DFT results

The (11-20) surface of hexagonal K2SiF6 (P63mc) (ending in 2 F over K2SiF2, from the bulk band edges) was studied in r²SCAN, where its ionization potential (IP) equals 9.0 eV.
The (010) surface plane of GaInO4Zn (Cmcm) (terminated by 2 O over ZnGa, from the bulk band edges) was studied in HSE06, where its ionization potential (IP) equals 9.2 eV.
Within HSE06, the (010) surface plane of monoclinic Bi4O12Ti3 (terminated by O over 3 O, from the bulk band edges) is found to have an ionization potential (IP) of 7.1 eV.
Within HSE06, the (010) surface plane of GdP5 (P21/m) (terminated by a half-occupied layer of GdP over P, from the bulk band edges) is found to have an ionization potential (IP) of 5.0 eV.
The (100) surface plane of Ga2GeO4 (Ama2) (terminated by a half-occupied layer of GeO over O, from the bulk band edges) was studied in HSE06, where its ionization potential (IP) equals 7.5 eV.
Within HSE06, the (10-14) surface plane of Li16N8OTa2 (R-3) (terminated by Li2N over Li, from the bulk band edges) is found to have an ionization potential (IP) of 4.5 eV.
Within r²SCAN+U, the (011) surface plane of CoO6Sr2Te (P21/c) (terminated by a half-occupied layer of Co over O, from the bulk band edges) is found to have an ionization potential (IP) of 4.8 eV.
Within HSE06, the (100) surface of C24H20BNa (I-42m) (ending in 2 H over 2 H, 2 C, 2 H, 2 C, 2 C and 2 C, from the bulk band edges) is found to have an ionization potential (IP) of 5.9 eV.
Within r²SCAN, the (10-11) surface plane of Cu3NbS3Se (R3m) (terminated by a half-occupied layer of Cu over 2 S, from the bulk band edges) is found to have an ionization potential (IP) of 4.7 eV.
Within HSE06, the (110) surface plane of Hf3N2O3 (Cmcm) (terminated by 2 N over O, from the bulk band edges) is found to have an ionization potential (IP) of 6.3 eV.
The (001) surface plane of Cu3O5Sr2 (Immm) (terminated by Cu over O, from the bulk band edges) was studied in HSE06, where its ionization potential (IP) equals 5.8 eV.
Within r²SCAN, the (10-2) surface plane of CsLaO12P4 (P21) (terminated by a half-occupied layer of O over O, from the bulk band edges) is found to have an ionization potential (IP) of 8.6 eV.
Within HSE06, the (10-11) surface plane of ordered MgSe0.5S0.5 (R-3m) (terminated by a half-occupied layer of S over Mg, from the bulk band edges) is found to have an ionization potential (IP) of 6.3 eV.
Within r²SCAN, the (101) surface plane of InNi2SbZr2 (I-42d) (terminated by a half-occupied layer of Ni over ZrSb, from the bulk band edges) is found to have an ionization potential (IP) of 4.3 eV.
Within r²SCAN+U, the (11-1) surface plane of BCaH3NiO10P2 (C2/c) (terminated by O (out of HO) over O, from the bulk band edges) is found to have an ionization potential (IP) of 7.3 eV.
Within r²SCAN, the (010) surface plane of BCsNa2O3 (Pmmn) (terminated by Na over CsBO3, from the bulk band edges) is found to have an ionization potential (IP) of 2.3 eV.